DFT results

- K2PuBr4Cl2 in C2/m: HSE06 hybrid DFT calculated direct band gap 2.37 eV
- YCu4Au3O12 in Im-3: HSE06 hybrid DFT calculated VBM–CBM gap 1.95 eV
- Sc2FeGe2 in C2/m: r2SCAN meta-GGA volume per atom 17.5 Å^3/atom
- KMo(SO4)2 in P-3: r2SCAN+U VBM offset between the two spin channels 1.36 eV, conduction band edge splitting ΔE_c between spin channels 0.18 eV
- Sc4AsPS2 in P2/m: r2SCAN meta-GGA plasma energy ħω_p 4.71 eV, RMS Fermi velocity 6.52 ×10⁵ m/s, ρλ 15.1 ×10⁻¹⁶ Ω m², smallest intraband plasma frequency 4.70 eV, max. plasma freq. 4.74 eV, ρλ along the most favorable axis 14.8 ×10⁻¹⁶ Ω m²
- Ba2Ni4Ga3Si in P-4m2: r2SCAN meta-GGA volume per atom 19.9 Å^3/atom
- ScNbZn17 in R3m: r2SCAN meta-GGA D(E_F) 0.26 per eV per atom
- Pb4I3Br5 in P3m1: r2SCAN+rVV10 m* of holes parallel to the (001) plane 3.5 mₑ, effective hole mass along the crystallographic c axis 19 mₑ
- K2ScPuO6 in Fm-3m: r2SCAN+U nearest-neighbour Pu–O distance 2.00 Å, nearest-neighbour Sc–O distance 2.11 Å, nearest-neighbour K–O distance 2.91 Å
- Y2MnIr3P4 in P-4m2: r2SCAN meta-GGA average Y Bader charge 1.79 e, average Mn Bader charge 0.73 e, average Ir Bader charge -0.84 e, average P Bader charge -0.45 e
- FeRh4PdGa2 in P4/mmm: r2SCAN meta-GGA mean Fe Bader volume 9.8 Å^3, mean Rh Bader volume 15.8 Å^3, mean Pd Bader volume 14.7 Å^3, mean Ga Bader volume 11.2 Å^3
- MgNi3Si2 in P6/mmm: r2SCAN meta-GGA nearest-neighbour Ni–Si distance 2.30 Å, nearest-neighbour Mg–Si distance 2.86 Å
- C18H10FeN6Pd in Pnnm: r2SCAN+rVV10 occupation n_2p per N atom 3.5, DOS-weighted average of E − E_VBM over occupied N 2p states -5.04 eV, occupation n_1s per H atom 0.6, DOS-weighted average of E − E_VBM over occupied H 1s states -7.11 eV
- LaRh3Ga2 in P6/mmm: r2SCAN meta-GGA C11 245 GPa, C12 79.3 GPa, C13 115 GPa, C33 276 GPa, C44 74.3 GPa
- DyNi4P2 in P42/mnm: r2SCAN meta-GGA average Dy Bader charge 1.63 e, average Ni Bader charge 0.00 e, average P Bader charge -0.81 e
- Sr5Au4Ge in P4/mmm: r2SCAN meta-GGA E_f -0.72 eV per atom
- NH4Fe(HPO3)2 in P63mc: r2SCAN+U+rVV10 in-plane electron effective mass m*_ab 4.7 mₑ
- Am(NO3)(SO4)·3H2O in P21/m: r2SCAN+rVV10 N-site V_zz -0.69 ×10²¹ V/m², (V_xx − V_yy)/V_zz at the N site 0.33, magnitude of C_Q(N) 0.342 MHz, highest ν_NQR(N) 0.285 MHz, S-site V_zz 0.58 ×10²¹ V/m², (V_xx − V_yy)/V_zz at the S site 0.64
- ZrNbFe4 in F-43m: r2SCAN meta-GGA (remark: metallic, and in good metals electrons carry most of the heat) bulk/shear modulus ratio 1.72, v_l 5.82 km s⁻¹, transverse speed of sound 3.33 km s⁻¹, Debye velocity 3.70 km s⁻¹, Debye temperature 454 K, minimum lattice thermal conductivity 1.2 W/mK
- K3Na2TlCl6 in C2/m: r2SCAN+rVV10 E_f -2.03 eV per atom
- CrW2TeO12 in P1: r2SCAN meta-GGA VB1–VB2 splitting 0.04 eV
- CsK2B4PO10 in P-1: r2SCAN shifted to the HSE06 gap long-wavelength index of refraction 1.55, ε_∞ 2.42, refractive index at a wavelength of 589 nm 1.57, long-wavelength refractive-index anisotropy 0.038, Δn at 589 nm 0.039, Abbe's number 80
- YRuAl in Pnma: r2SCAN meta-GGA occupation n_4d per Y atom 2.0, occupied Y 4d band center relative to the Fermi level -2.37 eV, occupation n_4d per Ru atom 7.7, occupied Ru 4d band center relative to the Fermi level -1.94 eV, occupation n_3p per Al atom 2.0, occupied Al 3p band center relative to the Fermi level -2.94 eV
- YMg5Pt2 in Immm: r2SCAN meta-GGA (remark: metallic, and in good metals electrons carry most of the heat) bulk/shear modulus ratio 2.46, v_l 4.27 km s⁻¹, transverse speed of sound 2.19 km s⁻¹, Debye velocity 2.45 km s⁻¹, Debye temperature 266 K, minimum lattice thermal conductivity 0.64 W/mK